Simulation summary

## Ca-V-Ir compound CaV₂Ir₂ (I4/mmm)
r2SCAN results
largest local spin moment inside an integration sphere: 0.97 Bohr magnetons

## Ca₄FeO₅ (calcium iron oxide) (C2/m)
r2SCAN+U results
largest local spin moment inside an integration sphere: 3.48 Bohr magnetons

## Ru-Rh-Pt compound RuRh₂Pt₆ (C2/m)
r2SCAN results
largest local spin moment inside an integration sphere: 1.14 Bohr magnetons

## NpSe2I2 (C2/m)
r2SCAN+rVV10 results
largest local spin moment inside an integration sphere: 3.19 Bohr magnetons

## BaRhV₂O₈ (barium rhodium vanadium oxide) (P3̄)
r2SCAN results
largest local spin moment inside an integration sphere: 0.51 Bohr magnetons

## Na₄MnSn₃S₈ (sodium manganese tin sulfide) (R3̄m)
r2SCAN results
largest local spin moment inside an integration sphere: 4.37 Bohr magnetons

## MnP₂O₆ (C2/c)
r2SCAN+U results
largest local spin moment inside an integration sphere: 4.21 Bohr magnetons

## Y2CoS (Cmcm)
r2SCAN results
largest local spin moment inside an integration sphere: 1.51 Bohr magnetons

## Sr₂CrTaO₆ (strontium chromium tantalum oxide) (I4/m)
r2SCAN+U results
largest local spin moment inside an integration sphere: 2.38 Bohr magnetons

## In2NpI4Br2 (C2/m)
r2SCAN+U results
largest local spin moment inside an integration sphere: 3.06 Bohr magnetons

## Ba₂SrF₈ (barium strontium fluoride) (C2/m)
r2SCAN results
largest local spin moment inside an integration sphere: 0.55 Bohr magnetons

## AgTeO₄ (Pca2₁)
r2SCAN results
largest local spin moment inside an integration sphere: 0.37 Bohr magnetons
avg. spin splitting (VBM − 1 eV to VBM): 0.020 eV
average spin splitting in the lowest 1 eV of unoccupied states: 0.026 eV
energy of the most stable non-altermagnetic spin configuration with respect to the most stable altermagnetic one: 0.6 meV per magnetic atom

## SrFe₂B₆ (strontium iron boride) (Immm)
r2SCAN results
largest local spin moment inside an integration sphere: 1.63 Bohr magnetons

## Ca₂EuSbBr₃ (P4/mmm)
r2SCAN+rVV10 results
largest local spin moment inside an integration sphere: 6.88 Bohr magnetons

## CsNaCoBr₄ (cesium sodium cobalt bromide) (P2₁/m)
r2SCAN+U+rVV10 results
largest local spin moment inside an integration sphere: 2.58 Bohr magnetons

## CsLiMnTe₂ (cesium lithium manganese telluride) (I4̄m2)
r2SCAN+rVV10 results
largest local spin moment inside an integration sphere: 4.32 Bohr magnetons

## Tl₂UPuSe₄ (thallium uranium plutonium selenide) (P2/m)
r2SCAN+rVV10 results
largest local spin moment inside an integration sphere: 4.91 Bohr magnetons

## Pu(NO₂)₃ (R3m)
r2SCAN+U results
largest local spin moment inside an integration sphere: 4.52 Bohr magnetons

## NaAgCuF₅ (sodium silver copper fluoride) (P1̄)
r2SCAN+U results
largest local spin moment inside an integration sphere: 0.83 Bohr magnetons
energy of the most stable non-altermagnetic spin configuration with respect to the most stable altermagnetic one: -2.8 meV per magnetic atom

## YCoSb₂ (yttrium cobalt antimonide) (P4/nmm)
r2SCAN results
largest local spin moment inside an integration sphere: 1.31 Bohr magnetons

## Na₂SrNpBr₈ (sodium strontium neptunium bromide) (P2/m)
r2SCAN+U results
largest local spin moment inside an integration sphere: 2.99 Bohr magnetons

## V-Pd-Bi compound V₂Pd₉Bi (P4/mmm)
r2SCAN results
largest local spin moment inside an integration sphere: 1.93 Bohr magnetons

## YCo₂Rh₂B₄ (yttrium cobalt rhodium boride) (P4₂mc)
r2SCAN results
largest local spin moment inside an integration sphere: 0.96 Bohr magnetons
energy of the most stable non-altermagnetic spin configuration with respect to the most stable altermagnetic one: -25 meV per magnetic atom

## PbCuF4 (I4/mcm)
r2SCAN+U results
largest local spin moment inside an integration sphere: 0.78 Bohr magnetons
energy of the most stable non-altermagnetic spin configuration with respect to the most stable altermagnetic one: -1.0 meV per magnetic atom

## Li₃MnN₂ (lithium manganese nitride) (Cmcm)
r2SCAN results
largest local spin moment inside an integration sphere: 1.56 Bohr magnetons

## Ba2Co4Ge3As (Amm2)
r2SCAN results
largest local spin moment inside an integration sphere: 1.38 Bohr magnetons
energy of the most stable non-altermagnetic spin configuration with respect to the most stable altermagnetic one: -0.4 meV per magnetic atom

## LaMn₂P₂ (lanthanum manganese phosphide) (I4/mmm)
r2SCAN results
largest local spin moment inside an integration sphere: 3.48 Bohr magnetons

## Ta3FeAl2C (Fd-3m)
r2SCAN results
largest local spin moment inside an integration sphere: 1.84 Bohr magnetons
avg. spin splitting (VBM − 1 eV to VBM): 0.082 eV
average spin splitting in the lowest 1 eV of unoccupied states: 0.073 eV
maximum current spin polarization: 15 %
energy of the most stable non-altermagnetic spin configuration with respect to the most stable altermagnetic one: 43 meV per magnetic atom

## Zr3Cr2Ga6 (Pmmn)
r2SCAN results
largest local spin moment inside an integration sphere: 3.09 Bohr magnetons
avg. spin splitting (VBM − 1 eV to VBM): 0.052 eV
average spin splitting in the lowest 1 eV of unoccupied states: 0.047 eV
maximum current spin polarization: 18 %
energy of the most stable non-altermagnetic spin configuration with respect to the most stable altermagnetic one: 31 meV per magnetic atom

## SrMn2S4 (Fdd2)
r2SCAN results
largest local spin moment inside an integration sphere: 3.57 Bohr magnetons
avg. spin splitting (VBM − 1 eV to VBM): 0.037 eV
average spin splitting in the lowest 1 eV of unoccupied states: 0.027 eV
energy of the most stable non-altermagnetic spin configuration with respect to the most stable altermagnetic one: 6.6 meV per magnetic atom

## CeCoSi₂ (cerium cobalt silicide) (Cmcm)
r2SCAN results
largest local spin moment inside an integration sphere: 0.35 Bohr magnetons

## V-Ir-Ga compound VIrGa (Cmcm)
r2SCAN results
largest local spin moment inside an integration sphere: 1.14 Bohr magnetons